DFT-PBEsol gives Al$_{2}$AsPO$_{8}$ [#82] an effective mass of electrons of 0.76 m_0.
DFT-PBEsol predicts that a neutral vacancy on the Hf sublattice (site 1 of 2) in ordered Hf$_{0.75}$Zr$_{0.25}$O$_{2}$ [#38] (24 atoms per supercell) has a total magnetic moment per cell of 4 Bohr magnetons.
DFT-PBEsol predicts that a neutral Pd vacancy in PdSe [P-3m1] (36-atom cell, Se-rich) has a formation energy E$_{f}$ of -0.21 eV.
DFT-PBEsol gives Cl incorporated on the O sublattice (site 3 of 3) in ordered Mg$_{0.8}$Zn$_{0.2}$O [#166] (on 1 of 20 sublattice sites) (remark: doubtful) a total magnetic moment per cell of 0.125 Bohr magnetons and a maximum atom-resolved spin moment of 0.016 Bohr magnetons.
BLYP+D3 gives the neutral Zn self-interstitial in ordered Mg$_{0.5}$Zn$_{0.5}$O [#8] (36-atom cell, chemical potentials of the pure elements) (remark: doubtful: it includes the strain energy of another functional's geometry) a formation energy E$_{f}$ of 4.60 eV.
DFT-PBEsol gives RbSn$_{3}$ [#194] an enthalpy of formation of -0.16 eV per atom.
SevenNet-0 (machine-learned potential) gives a neutral Te antisite on the Zn site (site 3 of 3) in ordered Hg$_{0.5}$Zn$_{0.5}$Te [#156] (36-atom cell, chemical potentials of the pure elements) a formation energy E$_{f}$ of 1.38 eV.
revTPSS predicts that alpha-cesium tin iodide [#221] (remark: doubtful: it includes the strain energy of another functional's geometry) has an enthalpy of formation of -1.08 eV per atom.
r2SCAN+SOC gives a neutral vanadium antisite on the Ta site (14-fold site) in Ta$_{3}$V [#10] (biaxially strained by -0.8% in the (001) plane ({211} in cubic notation), cell of 32 atoms, tantalum-rich conditions) (remark: doubtful: it includes the strain energy of another functional's geometry) a formation energy E$_{f}$ of -0.38 eV.
PW91 predicts that ordered InTe$_{0.5}$Se$_{0.5}$ [#160] has a calculated bandgap of 0.23 eV.
DFT-PBE predicts that TiWO5 [Pmn21] (remark: doubtful: it includes the strain energy of another functional's geometry) has an enthalpy of formation of -2.49 eV per atom.
vdW-DF-C09 predicts that the (11$\bar{2}$0) facet of Pb$_{5}$SSe$_{2}$Te$_{2}$ [#160] (6.6-Å-thick slab) has a calculated bandgap of 0.55 eV.
PBE+D3(BJ) gives an ultrathin sheet of WMoSe$_{2}$Te$_{2}$ [#6] (2-layer) a mean nearest-neighbour distance of 2.592 Å, a vertical distance between the top and bottom atoms of 10.55 Å and an average layer spacing d$_{avg}$ of 6.770 Å.
HSE06@PBE gives a sheet of 2H-SnS2 [P-3m1] (2 layers) a calculated bandgap of 2.29 eV. In experiments on SnS2 (P-3m1), the band gap is 2.27 eV (monolayer).
PET-OMat-S (machine-learned potential) gives ordered GaP$_{0.5}$As$_{0.5}$ [#160] a cell volume per atom of 22.3 A^3/atom.
HSE06@PBE predicts that the (001) facet of HfSiO$_{4}$ (hafnium silicate) [#14] (5.0-Å-thick slab) has a calculated bandgap of 5.05 eV. In experiments on bulk HfSiO4 (amorphous), the band gap is 6.0 eV.
HSE06@PBE gives the (100) facet of Ga$_{2}$AlAsSb$_{2}$ [#44] (8.6-Å-thick slab) a calculated smallest direct gap of 1.039 eV.
DFT-PBEsol gives CuAu-ordered Ga2SbAs [P-4m2] a mixing energy relative to GaSb and GaAs in the F$\bar{4}$3m structure of 28.00 meV/atom.
DFT (LDA) gives the (11$\bar{2}$0) facet of Al$_{2}$CO (aluminum monoxycarbide) [#187] (8.6-Å-thick slab) an ionization potential of 5.35 eV.
DFT-r2SCAN predicts that O substituting for N in Na3N [P6/mmm] (12.5% O) has a unit-cell parameter a of 4.390 Å, a cell length c of 4.727 Å, a mean dopant–neighbour distance over the 8 closest atoms of 2.506 Å and a relative change in volume per atom of -0.471 %.
DFT-HSE06 gives NaSnN [#186] a calculated width of the largest electronic gap close to E$_{F}$ of 1.786 eV and a calculated gap between the highest occupied and lowest unoccupied levels of 1.786 eV.
MACE-MPA-0 (machine-learned potential) predicts that Zr6CoAlSb [P-62m] (remark: doubtful: it relaxed to a cell whose proportions differ from the given one's by over 8%) has an enthalpy of formation of -0.46 eV per atom.
DFT-PBEsol predicts that W substituting for Sc in B2 ScAl [Pm-3m] (1 in 16) has a mean dopant–neighbour distance over the 8 closest atoms of 2.820 Å and a relative change in volume per atom of -1.133 %.
DFT-PBEsol gives a (010)-oriented film of Sc$_{2}$Pt$_{3}$Si$_{2}$ (~9 Å thick) a DOS within ~0.2 eV of E$_{F}$ of 0.485 states/eV per atom.